When an O atom (bonded to 2 In and 1 Ga; 2.97 Å from the defect) at interstitial H (charge +1; as a hydroxyl; nearest metals Ga at 2.4 Å, Ga at 2.5 Å, Ga at 2.5 Å, Ga at 2.7 Å and In at 3.2 Å) in a-In–Ga–Zn–O with cation ratio In:Ga:Zn = 1:3:2 is calculated with DFT (r2SCAN) (remark: such values missed their lab check; a learned potential made the glass), the quadrupole coupling C_Q of ¹⁷O is 5.03 MHz and the field-gradient asymmetry η is 0.47.
When the surface reaction CH₂CHCHCHCHCHCC(ads) + O(ads) → CHCHCHCHCHCHCC(ads) + OH(ads) on Cu(111) is calculated with RPBE//rev-vdW-DF2 (remark: not checked against measurements), the reaction energy (each species adsorbed separately) is 0.49 eV.
We ran HSE06 on r2SCAN geometries on an O atom (bonded to 2 In and 1 Ga; 3.91 Å from the defect) at interstitial H (charge -1; as H on metal; nearest metals In at 1.8 Å, In at 2.0 Å, Ga at 3.3 Å, Ga at 3.4 Å and Ga at 3.5 Å) in a-In-Ga-O (cation ratio In:Ga = 3:1) (remark: such values missed their lab check; a learned potential made the glass; usually not the lowest form at this charge; includes a lasting rearrangement of the glass) and found that its quadrupole coupling C_Q of ¹⁷O is 5.50 MHz.
We ran LAK + Boltzmann transport with a constant relaxation time on B19 WIr (crystal structure from r2SCAN, cell edges b, a, c in order of increasing length) (remark: the same calculation in r2SCAN missed its lab check on Hall coefficients for a constant mean free path) and found that its ordinary weak-field Hall coefficient at 295 K (negative if electron-like) (field along a) is 2.19 ×10⁻¹⁰ m³/C, its ordinary weak-field Hall coefficient at 295 K (negative if electron-like) (field along b) is 2.63 ×10⁻¹⁰ m³/C, its ordinary weak-field Hall coefficient at 295 K (negative if electron-like) (field along c) is 1.07 ×10⁻¹⁰ m³/C and its ordinary weak-field Hall coefficient at 295 K (negative if electron-like) (averaged over directions) is 1.96 ×10⁻¹⁰ m³/C.
When Ar in an interstitial position (Arᵢ) in bixbyite In₂O₃ (most stable configuration on the diffusion path) is calculated with DFT-PBEsol (remark: not checked against measurements), the lowest principal value of the elastic dipole (positive if it expands the crystal) (charge 0) is 10.4 eV, the middle principal value of the elastic dipole (positive if it expands the crystal) (charge 0) is 26.0 eV and the highest principal value of the elastic dipole (positive if it expands the crystal) (charge 0) is 26.0 eV.
When interstitial B at the coincidence interface of C54 TiSi2(001) with Ta-terminated WC-type TaN(0001) (solute density one per 1.38 nm², 7:19 coincidence cell, 4.2° rotation, TaN strained by -1.2% and -1.8%, cell setting with a shortest and c longest) is calculated with DFT (r2SCAN) (remark: not checked against measurements; an idealized interface, with no sites tried inside the TaN; the host has moments that may be an artifact), the segregation energy from an interstitial site in bulk TiSi2 (negative if bound) (most stable site) is -1.02 eV.
When Ir [Fm3̄m] (shear plane (110), shear direction [11̄0], remaining stresses zero) is calculated with DFT (r2SCAN), the volume change (at 1.4% shear strain) is 0.0 %, the volume change (at 3.5% shear strain) is 0.1 %, the volume change (at 7% shear strain) is 0.2 % and the volume change (at 10.5% shear strain) is 0.5 %.
We ran harmonic transition-state theory on RPBE//rev-vdW-DF2 on Al-to-Ta transfer of CH₃CH(CH₂)CH₃ on Al-terminated Al₃Ta(110) (Al(CH₃CH(CH₂)CH₃)3I* + TaI₄* → Al(CH₃CH(CH₂)CH₃)2I* + Ta(CH₃CH(CH₂)CH₃)I4*) (remark: a lower path, on which other bonds change too, may exist; further bonds break past the saddle) and found that its log10 of the forward rate constant in s⁻¹ (200 °C, per site at unit coverages) is -19.0, its log10 of the forward rate constant in s⁻¹ (300 °C, per site at unit coverages) is -13.6, its log10 of the forward rate constant in s⁻¹ (400 °C, per site at unit coverages) is -9.8 and its log10 of the backward rate constant in s⁻¹ (300 °C, per site at unit coverages) is -2.0.
When the gas-phase ion-pair formation e⁻ + MoCl4(PMe3)2 → MoCl3(PMe3)2⁺ + Cl⁻ + e⁻ is calculated with ωB97M-V//ωB97X-D3(BJ) (remark: not checked against measurements), the thermochemical threshold energy at 0 K is 5.66 eV.
When the etch step (*N)2(*NH)Sn(NH2) + HF(g) + H2O(g) → (*N)2(*NH)SnF + H2O(g) + NH3(g) (HF replacing NH2, with H2O as the proton's relay; Sn in place of the reacting Si atom) on β-Si₃N₄(0001) surface with 6.0 NH₂ groups and 6.0 NH groups per nm² (in-plane cell area of 1.50 nm²) is calculated with r2SCAN+rVV10, the highest occupied level of the slab (before the step, relative to vacuum) is -4.24 eV, the lowest unoccupied level of the slab (before the step, relative to vacuum) is -0.70 eV, the highest occupied level of the slab (after the step, with any gaseous product gone, relative to vacuum) is -4.55 eV and the lowest unoccupied level of the slab (after the step, with any gaseous product gone, relative to vacuum) is -0.93 eV.
We ran scalar-relativistic r2SCAN on the isolated neutral H–Pd diatomic system (lowest-energy electronic state found) and found that its highest occupied orbital energy (0.6 Å apart) is -5.00 eV, its highest occupied orbital energy (0.7 Å apart) is -5.04 eV, its highest occupied orbital energy (0.8 Å apart) is -5.07 eV, its highest occupied orbital energy (0.9 Å apart) is -5.10 eV, its highest occupied orbital energy (1 Å apart) is -5.13 eV and its highest occupied orbital energy (1.1 Å apart) is -5.17 eV.
When the reaction MoOF4 → MoOF3* + F* at a full inhibitor layer of acetic acid (bound by AcOH → C2H3O2* + ½ H2; 5.6 per nm²) on bare TiN(100) (1.78 nm² cell) is calculated with r2SCAN+rVV10 (remark: not checked against measurements; from a constrained structure, not a true saddle; the inhibitors move aside, over an unknown barrier), the transition-state energy (relative to the separated reactants) is -0.48 eV and the shift of the transition-state energy by the inhibitor (inhibited less uninhibited surface, each at its best site) is 3.57 eV.
We ran scalar-relativistic r2SCAN on the isolated neutral S–Ge diatomic system (lowest electronic state found, relative to the separated-atom limit) (remark: not checked against measurements) and found that its interaction energy (0.5 Å apart) is 1011.3 eV, its interaction energy (0.6 Å apart) is 559.4 eV, its interaction energy (0.7 Å apart) is 316.7 eV, its interaction energy (0.8 Å apart) is 190.5 eV, its interaction energy (0.9 Å apart) is 120.3 eV and its interaction energy (1 Å apart) is 77.78 eV.
We ran RPBE//rev-vdW-DF2 on the reaction PCH3* → CH3* + P* on Al-terminated θ-CuAl2(001) and found that its activation barrier from the adsorbed reactant is 1.26 eV.
We ran ωB97M-V//ωB97X-D3(BJ) on HOBB(OH)₂⁺ formation via neutral loss of OH from B₂(OH)₄⁺ in the gas phase (parent molecule: tetrahydroxydiboron) (remark: not checked against measurements; a structure keeps a stray imaginary mode; the ion is at best metastable) and found that its dissociation energy at 0 K is 2.83 eV.
When the Ru(0001) surface reaction between an adsorbed hfac ligand and NH₃* that produces H(hfac)* and NH₂* (Hhfac: hexafluoroacetylacetone (enol), hfac: hexafluoroacetylacetonate) is calculated with RPBE//rev-vdW-DF2 (remark: not checked against measurements), the reaction energy (each species adsorbed separately) is 0.36 eV.
We ran LAK ΔSCF on r2SCAN geometries on an O atom (neighbours Ga at 1.84 Å (which has 3 O), Zn at 1.95 Å (5 O), Zn at 1.98 Å (5 O); 2.53 Å from the defect) at an O vacancy (charge 0; the missing O was bonded to 1 In, 1 Ga and 2 Zn; nearest metals Ga at 1.5 Å, Zn at 1.7 Å, In at 2.3 Å, Zn at 2.6 Å and Zn at 3.3 Å) in InGaZnO₄ with an amorphous structure (remark: not checked against measurements; a learned potential made the glass) and found that its core-level O 1s binding-energy shift (relative to its element's mean in the defect-free film) is -1.04 eV.
When the gas-phase ion-pair formation e⁻ + AlMe(OH)2 → Al(OH)2⁺ + CH3⁻ + e⁻ is calculated with B2GP-PLYP-D3(BJ)//ωB97X-D3(BJ) (remark: not checked against measurements; a structure keeps a stray imaginary mode), the thermochemical threshold energy at 0 K is 10.80 eV.
When As incorporated on the B sublattice (AsB) in zinc-blende BP [F4̄3m] (net charge +2 per defect, number density 1 x 10^20/cm^3, scattering by free charge carriers excluded) is calculated with PBEsol (partly with r2SCAN force constants) + T-matrix and Boltzmann transport (remark: the same calculation in r2SCAN missed its lab check on dopants that give free carriers; from a small supercell, whose images affect the defect strongly), the mean phonon-defect scattering rate from the mass change alone (1.5 THz) is 0.18 ns⁻¹, the mean phonon-defect scattering rate from the mass change alone (2 THz) is 0.66 ns⁻¹, the mean phonon-defect scattering rate from the mass change alone (3 THz) is 5.1 ns⁻¹, the mean phonon-defect scattering rate from the mass change alone (4 THz) is 35 ns⁻¹, the mean phonon-defect scattering rate from the mass change alone (6 THz) is 180 ns⁻¹ and the mean phonon-defect scattering rate from the mass change alone (8 THz) is 74 ns⁻¹.
We ran scalar-relativistic r2SCAN on the isolated neutral Ru–Au diatomic system (lowest electronic state found, positive when Au carries the partial positive charge) and found that its dipole moment (0.9 Å apart) is -0.85 D, its dipole moment (1 Å apart) is -0.74 D, its dipole moment (1.1 Å apart) is -0.84 D, its dipole moment (1.2 Å apart) is -1.42 D, its dipole moment (1.3 Å apart) is -1.85 D and its dipole moment (1.4 Å apart) is -0.57 D.
We ran optB88-vdW//rev-vdW-DF2 on the CO adsorbate on W(110) (remark: the same calculation in rev-vdW-DF2 missed its lab check) and found that its adsorption energy (negative if bound) is -1.95 eV and its formation energy (against CH4(g), H2O(g) and H2(g)) is 0.69 eV.
We ran r2SCAN-D4/SMD//B3LYP-D4 on Zr-O scission by HO₂⁻(aq) (no O-O scission in the anion, ZrO₂ modeled as the cluster Zr(OH)₃-OZr(OH)₃) (explicit solvation by 3 further H2O, 1 mol dm⁻³ etchant, mechanism in which the metal first coordinates the new ligand) (remark: this method missed its lab check; includes the metal's uptake of water; the metal may hold too few waters; forms with a further bridge, which can be much lower, were left out) and found that its Gibbs energy of the reactant complex relative to the separated reactants (25 °C) is -69.8 kJ/mol, its Gibbs energy of the first intermediate relative to the separated reactants (with the bond whole and a new group other than water on the metal, 25 °C) is -83.8 kJ/mol, its Gibbs energy of the second transition state relative to the separated reactants (H transfer, 25 °C) is -84.8 kJ/mol, its Gibbs energy of the second intermediate relative to the separated reactants (with the bond whole and a new group other than water on the metal, 25 °C) is -99.2 kJ/mol, its Gibbs energy of the third transition state relative to the separated reactants (Zr-O forms and H transfer, 25 °C) is -78.1 kJ/mol and its Gibbs energy of the third intermediate relative to the separated reactants (with the bond whole and a new group other than water on the metal, 25 °C) is -118.3 kJ/mol.
When an O atom (bonded to 2 In, 1 Ga and 1 Zn at 1.85 to 2.34 Å) in a-In–Ga–Zn–O with cation ratio In:Ga:Zn = 5:1:3 (melt-quench model no. 1, without defects) is calculated with LAK on r2SCAN geometries (remark: such values missed their lab check; a learned potential made the glass), the quadrupole coupling C_Q of ¹⁷O is -2.55 MHz.
When the gas-phase dissociation MoCl2(NCMe)2 → MoCl2(NCMe) + MeCN (NCMe: acetonitrile) is calculated with B2GP-PLYP-D3(BJ)//ωB97X-D3(BJ) (remark: not checked against measurements), the bond dissociation energy at 0 K is 0.64 eV.